transition-state theory on rev-vdW-DF2//r²SCAN+rVV10 (no better than guessing on published processes) predicts that the initial uptake of tricarbonyl(1,3-cyclohexadiene)ruthenium after the inhibitor bis(dimethylamino)dimethylsilane (100 Pa; a full layer wherever it stays) on bare TiN(100) compared with a-Si3N4 terminated by 4.3 NH2 and 4.3 NH groups per nm² (10 Pa precursor partial pressure) (remark: this method missed its lab check on sticking probabilities; first steps on ideal surfaces, not a film's selectivity; one patch of a glass that a learned potential made; the limits are for a further step that takes 1 s or no time; the slab has a lower form; this approach missed its lab check on selectivity; uptake on TiN(100) is rough) has a lower bound of log10 of the TiN(100)-to-Si3N4 uptake-rate ratio at 150 °C of 9.7, a lower bound of log10 of the TiN(100)-to-Si3N4 uptake-rate ratio at 250 °C of 7.6, a lower bound of log10 of the TiN(100)-to-Si3N4 uptake-rate ratio at 350 °C of 6.2, an upper estimate of the log10 relative uptake rate, TiN (100) versus Si3N4, at 150 °C of 14.7, an upper estimate of the log10 relative uptake rate, TiN (100) versus Si3N4, at 250 °C of 11.5 and an upper estimate of the log10 relative uptake rate, TiN (100) versus Si3N4, at 350 °C of 9.3.